formula & system & theory & remark & result \\
\hline
low-density amorphous InGaZnO₄ (5.53 g/cm³) & Ga atom (neighbours O at 1.82, 1.84 and 1.88 Å; nearest metal In at 3.09 Å; 1.93 Å from the defect) with the most spin in its sphere at an O vacancy (charge +1; the missing O was bonded to 2 In and 2 Ga; nearest metals Ga at 1.9 Å, In at 2.1 Å, Ga at 2.5 Å, In at 2.6 Å and Ga at 3.4 Å) & LAK on r2SCAN geometries & not checked against measurements; a learned potential made the glass; the isotropic part lacks core polarization; this form is never the stable one in HSE06 & ⁶⁹Ga Fermi-contact hyperfine constant 1530 MHz; principal value of A(⁶⁹Ga) with the smallest magnitude 1463 MHz; intermediate-magnitude principal value of the ⁶⁹Ga hyperfine tensor 1464 MHz; largest-magnitude principal value of the ⁶⁹Ga hyperfine tensor 1663 MHz \\
Ti(N(CH3)2) adsorbed on Al-terminated γ-TiAl(110) & - & rev-vdW-DF2 & - & d_min(Ti_ads-Ti_surf) 2.49 angstrom; nearest-neighbour Ti_ads–Al_surf distance 2.70 angstrom; nearest-neighbour N_ads–Al_surf distance 2.02 angstrom; d(Ti–N) in the adsorbate 2.09 angstrom; d(C–N) in the adsorbate 1.47 angstrom; d(Ti–C) in the adsorbate 2.60 angstrom \\
WO2F adsorbed on W(110) & - & rev-vdW-DF2 & this method missed its lab check & chemisorption or physisorption energy (negative if bound) -5.22 eV; ΔE_form (ref. W(s), HF(g), H₂O(g), H₂(g)) -3.44 eV \\
surface decomposition of SiHCl₃* to SiHCl₂* + Cl* on the Si termination of NiSi₂(111) & - & RPBE//rev-vdW-DF2 & not checked against measurements & surface reaction energy ΔE, each adsorbate in its own cell -0.74 eV \\
amorphous oxide with a metal composition of In:Ga:Zn = 1:2:1 & In atom (bonded to 5 O at 2.06 to 2.44 Å), pristine structure from quench run 1 & HSE06 on r2SCAN geometries & such values missed their lab check, which had only other elements; a learned potential made the glass & QCC C_Q for In-115 -319 MHz \\
gaseous Se(SiH3)Cl & name: chloro(silyl)selenium & binary-encounter-Bethe (BEB) theory on Hartree-Fock orbitals with an ωB97M-V threshold & not checked against measurements & peak value of the total electron ionisation cross-section Q_ion 11.5 Å²; electron impact energy at maximum σ_ion 62 eV \\
CO* on CoSi₂(111) (Si-terminated) with 2.7 Co per nm² pre-adsorbed & supercell area of 1.12 nm² & rev-vdW-DF2 & the program warned about an electronic state & net atoms-in-molecules (AIM) charge of the adsorbate -0.23 e; work function change upon adsorption, ΔΦ 0.34 eV; highest harmonic vibrational frequency of the adsorbate 1984 1/cm \\
splitting of Al(CH₃)₂Cl* into co-products Al(CH₃)Cl* and CH₃* on the (111) face of rhodium & - & harmonic transition-state theory on rev-vdW-DF2 & this method missed its lab check on barriers; it probably has a faster way to split & log10 k_f(200 °C) in s⁻¹ 12.3; log10 k_f(300 °C) in s⁻¹ 12.3; log10 k_f(400 °C) in s⁻¹ 12.3; log10 of the reverse rate coefficient in s⁻¹ per surface site at 300 °C, for unit coverages of the reacting species 8.8; log10 of the fraction of gas-phase collisions with the surface that lead to reaction at 300 °C 0.0 \\
gaseous Ga(NH2)3⁻ & doublet, anion of: triamidogallium & ωB97X-D3(BJ) & the ion is at best metastable & Ga(center)–N(ligand) distance 1.925 angstrom; θ(N–Ga–N) 110 deg \\
aqueous cleavage of the Si-O bond of Si(CH2SiH3)(OH)2-OSiH3 (a cluster model of a low-k film or a silane's monolayer) by acid hydrolysis with H3O⁺ & associative attack at 1 molar etchant, with 3 more water molecules included explicitly & r2SCAN-D4/SMD//B3LYP-D4 & this method missed its lab check; probably too high, as the hydronium must stay beside the bond & Gibbs free energy barrier at 25 °C (largest rise from the reactants or any preceding minimum) 96.4 kJ mol⁻¹; per-bond log10 TST rate (rate in s⁻¹) for 1 M etchant at T = 25 °C -4.1 \\
indium gallium oxide (amorphous, 3 In per 1 Ga) & O atom (bonded to 4 In; 3.16 Å from the defect) at an O vacancy holding one H (charge +1; as H on metal; the missing O was bonded to 2 In and 1 Ga; nearest metals Ga at 1.8 Å, In at 2.6 Å, In at 2.6 Å, Ga at 2.9 Å and In at 3.6 Å) & HSE06 on r2SCAN geometries & such values missed their lab check; a learned potential made the glass & ¹⁷O NMR quadrupolar coupling parameter C_Q -4.13 MHz \\
gaseous FeCp2⁺ & doublet, cation of: bis(cyclopentadienyl)iron & ωB97X-D3(BJ) & - & net atomic charge of iron in the Hirshfeld scheme 0.24 e; net charge on each Cp ligand from Hirshfeld population analysis 0.38 e; Hirshfeld spin population on the Fe atom 1.10; Hirshfeld spin population on each cyclopentadienyl ligand -0.05 \\